Calculated properties

formula & space group & theory & total magnetic moment per atom [μB per atom] \\
\hline
Co$_2$Rh & Fd-3m, #227 & DFT (LDA) & 1.47 \\